Simulation summary

Within HSE12s, Ca2PdO4 (space group Cmmm) is found to have a theoretical band gap of 3.3 eV.
Within GGA-PBEsol, KS₅Tl (space group Cm, monoclinic) is found to have a theoretical band gap of 1.2 eV.